DFT results

In1 S1 (Pnnm) by the Wannier-Mott model (on r²SCAN's masses and permittivity) (remark: by the Wannier-Mott model) => calculated binding energy of the exciton that the optical gap counts 0.06 eV
wurtzite SiC by the Wannier-Mott model (on r²SCAN's masses and permittivity) (remark: by the Wannier-Mott model) => calculated binding energy of the exciton that the optical gap counts 0.06 eV
Ag2CdSiSe3S (Cm) by the Wannier-Mott model (on r²SCAN's masses and permittivity) (remark: by the Wannier-Mott model) => calculated binding energy of the exciton that the optical gap counts 0.03 eV
As1 S2 Te1 (P1) by the Wannier-Mott model (on r²SCAN's masses and permittivity) (remark: by the Wannier-Mott model) => calculated binding energy of the exciton that the optical gap counts 0.08 eV
ordered Sn<sub>0.5</sub>Ge<sub>0.5</sub>Se (Pmc2<sub>1</sub>) by the Wannier-Mott model (on r²SCAN's masses and permittivity) (remark: by the Wannier-Mott model) => calculated binding energy of the exciton that the optical gap counts 0.01 eV
MgZn3S4 (P-43m) by the Wannier-Mott model (on r²SCAN's masses and permittivity) (remark: by the Wannier-Mott model) => calculated binding energy of the exciton that the optical gap counts 0.08 eV
MgGeAs2 (I-42d) by the Wannier-Mott model (on r²SCAN's masses and permittivity) (remark: by the Wannier-Mott model) => calculated binding energy of the exciton that the optical gap counts 0.01 eV
FeSi-type RuSi (P213) by the Wannier-Mott model (on r²SCAN's masses and permittivity) (remark: by the Wannier-Mott model) => calculated binding energy of the exciton that the optical gap counts 0.01 eV